Simulation summary

| Crystal | System | Method | Remark | Result |
|---|---|---|---|---|
| Rh(211): cyclo[CH<sub>2</sub>CH<sub>2</sub>CH<sub>2</sub>CHCH]* → cyclo[CH<sub>2</sub>CH<sub>2</sub>CHCHCH]* + H* | - | optB88-vdW//rev-vdW-DF2 | the same calculation in rev-vdW-DF2 missed its lab check | energy barrier for the surface reaction from the adsorbed initial state 0.29 eV; E<sub>TS</sub> relative to the gas-phase reactant -1.57 eV |
| reaction Al(Me-amd)(CH3)* → Al(CH3)* + Me-amd* on Ru(10-11) | Me-amd: N,N'-dimethylacetamidinate | rev-vdW-DF2 | this method missed its lab check | energy barrier for the surface reaction from the adsorbed initial state 0.35 eV |
| CH<sub>3</sub>NH(a) → CH<sub>3</sub>N(a) + H(a) on the Mo(111) facet | - | optB88-vdW//rev-vdW-DF2 | the same calculation in rev-vdW-DF2 missed its lab check | energy barrier for the surface reaction from the adsorbed initial state 1.04 eV |
| the reaction SiCl2SiCl3* → SiCl3* + SiCl2* on Si-terminated C54-TiSi2(111) | - | RPBE//rev-vdW-DF2 | - | energy barrier for the surface reaction from the adsorbed initial state 0.61 eV |
| reaction Ta((CH3)3CN)(N(CH3)2)3(NH3)* → Ta((CH3)3CN)(N(CH3)2)3* + NH3* on N-terminated ε-TaN(10-11) | - | r2SCAN+rVV10//rev-vdW-DF2 | the same calculation in rev-vdW-DF2 missed its lab check | energy barrier for the surface reaction from the adsorbed initial state 0.34 eV |
| the reaction CCHCH2CC* → CCH2CHC* + C* on Ir(111) | - | RPBE//rev-vdW-DF2 | - | energy barrier for the surface reaction from the adsorbed initial state 1.24 eV |
| CH<sub>2</sub>CHCH_ads → CHCHCH_ads + H_ads on silicon-terminated TaSi<sub>2</sub>(10-12) | - | rev-vdW-DF2 | this method missed its lab check | energy barrier for the surface reaction from the adsorbed initial state 0.67 eV |
| reaction Ni(tmeda)(CH3)Cl* → Ni(tmeda)Cl* + CH3* on Al/Ni-terminated NiAl(110) | tmeda: tetramethylethylenediamine | rev-vdW-DF2 | this method missed its lab check; a bond is so stretched that an adsorbate may be little more than its pieces; the saddle has no imaginary mode on a rigid slab | energy barrier for the surface reaction from the adsorbed initial state 0.14 eV |